Calculated properties

Task: estimate the LC-ωPBE-D3(BJ)/SMD//B3LYP-D4 result for the aqueous cleavage of the Si-O bond of Si-OH at a corner of the cube Si8O12, whose other corners bear H (a cluster model of SiO2) by HF with H3O⁺ (1 M pre-complexed etchant, +3 explicit H2O, associative route, alternative to the lowest route found) (remark: this method missed its lab check).
Answer: Gibbs free energy barrier at 25 °C (largest rise from the reactants or any preceding minimum) 84.1 kJ/mol

Task: estimate the PBE0-D3(BJ)/SMD//B3LYP-D4 result for the aqueous cleavage of the Si-O bond of Si(OSiH3)2(CH3)-OSiH3 (a cluster model of a low-k organosilicate) by water (helped by HF) (3 further explicit waters, etchant at 1 mol/L, direct path with no adduct) (remark: this method missed its lab check).
Answer: Gibbs free energy barrier at 25 °C (largest rise from the reactants or any preceding minimum) 103.3 kJ/mol and log10 of the pseudo-first-order Eyring rate constant per bond in s⁻¹ at 25 °C and 1 mol/L etchant -5.3

Task: estimate the ωB97M-V/C-PCM//B3LYP-D4 result for the wet chemical oxidation of the Si-Si bond of SiH2(OH)-Si(OH)3 (Si cluster model) with aqueous H2O2 (reactants plus 3 explicit H2O, etchant conc. 1 M, multistep oxidative route) (remark: this method missed its lab check).
Answer: Gibbs free energy barrier at 25 °C (largest rise from the reactants or any preceding minimum) 86.0 kJ/mol and log10 of the pseudo-first-order Eyring rate constant per bond in s⁻¹ at 25 °C and 1 mol/L etchant -2.3

Task: estimate the PBE0-D3(BJ)/SMD//B3LYP-D4 result for the aqueous oxidation of the Si-H bond of Si(GeH3)2F-H (a cluster model of SiGe) by peracetic acid (3 further explicit waters, etchant at 1 mol/L, multistep oxidation) (remark: this method missed its lab check).
Answer: Gibbs free energy barrier at 25 °C (largest rise from the reactants or any preceding minimum) 76.7 kJ/mol and log10 of the pseudo-first-order Eyring rate constant per bond in s⁻¹ at 25 °C and 1 mol/L etchant -0.6